| formula | symmetry | theory | ΔE_f [eV per atom] |
|---|---|---|---|
| Hf4ZrCu | P4/mmm | PBEsol | -0.05 |
| CrRh5 | Cm | PBEsol | -0.06 |